DFT results

KGe2SbBr8 (space group P-1) by r2SCAN+rVV10 -> calculated lowest direct bandgap including spin-orbit interaction 2.07 eV
rubidium potassium rhenium oxide (Rb2KReO4) (space group I-4) by DFT-r2SCAN -> calculated lowest direct bandgap including spin-orbit interaction 2.37 eV
HgAl2TeSe3 (space group P1) by r2SCAN+rVV10 -> calculated lowest direct bandgap including spin-orbit interaction 1.61 eV
cadmium telluride (CdTe) (space group R-3m) by r2SCAN+rVV10 -> calculated lowest direct bandgap including spin-orbit interaction 1.09 eV [experiment: CdTe (cubic, F-43m): band gap 1.44 eV (direct)]
Cs3NaPt2(CN)8·3H2O (space group C2/c) by r2SCAN+rVV10 -> calculated lowest direct bandgap including spin-orbit interaction 2.17 eV
GaSnO(BO3) (space group Pnma) by DFT-r2SCAN -> calculated lowest direct bandgap including spin-orbit interaction 3.50 eV
TlZn3GaO6 (space group R3m) by DFT-r2SCAN -> calculated lowest direct bandgap including spin-orbit interaction 0.93 eV
radium gold oxide (RaAu2O4) (space group I4_1/a) by DFT-r2SCAN -> calculated lowest direct bandgap including spin-orbit interaction 1.79 eV
Ag3TaI2F6 (space group C2/m) by DFT-r2SCAN -> calculated lowest direct bandgap including spin-orbit interaction 2.74 eV
tin fluoride (Sn7F16) (space group C2/c) by r2SCAN+rVV10 -> calculated lowest direct bandgap including spin-orbit interaction 3.57 eV
Sr2PbSi3O9 (space group P-1) by DFT-r2SCAN -> calculated lowest direct bandgap including spin-orbit interaction 4.47 eV
moctezumite (PbUTe2O8) by r2SCAN+rVV10 -> calculated lowest direct bandgap including spin-orbit interaction 1.96 eV
potassium platinum hydride (K2PtH4) (space group P4_2/mnm) by DFT-r2SCAN -> calculated lowest direct bandgap including spin-orbit interaction 3.31 eV
thallium yttrium fluoride (Tl5YF8) (space group I-4) by DFT-r2SCAN -> calculated lowest direct bandgap including spin-orbit interaction 3.31 eV
Ba2BiPaS6 (space group C2/m) by r2SCAN+rVV10 -> calculated lowest direct bandgap including spin-orbit interaction 1.74 eV
ordered Rb0.5Na0.5AuSe (space group Amm2) by r2SCAN+rVV10 -> calculated lowest direct bandgap including spin-orbit interaction 2.17 eV